DFT results

* ordered Sn0.5Si2.5C (Pmm2, orthorhombic): hybrid DFT (HSE06) calculated band gap 0.00 eV